Simulation summary

crystal, case, theory, remark, activation barrier relative to the adsorbed reactants [eV], ΔE_TS vs. isolated reactants [eV], transition-state energy relative to the adsorbed products [eV], "effective activation energy E_a,eff (largest rise from any state to any subsequent state, desorption included) [eV]"
amorphous SiO₂ surface with a coverage of 4.1 OH/nm², "etch step (*O)SiF3 + CHF3(g) → *OCHF2 + SiF4(g) (CHF3 breaking the last Si-O back bond; once the site has reacted with 2 HF), Si site with initial Si-F bond lengths of 1.56, 1.57 and 1.57 Å and Si-O of 1.60 Å, cleavage of the 1.60 Å bond, 1.45 nm² surface cell", HSE06-D3(BJ)//r²SCAN+rVV10 with a ωB97M-V cluster correction, "r2SCAN+rVV10 missed its lab check on barriers; one patch of a glass that a learned potential made; one site of one small amorphous model; the saddle may be that of another motion; the surface is metastable, as it has a lower form", 2.13, 1.86, 1.96, 2.13